Calculated properties

Formula, Space group, Theory, Mean Rb–neighbor distance (7 nearest neighbors) [Å], Mean K–neighbor distance (7 nearest neighbors) [Å]
Cs2KRbO4Cl2, Cm, DFT-r2SCAN, 3.088, 2.980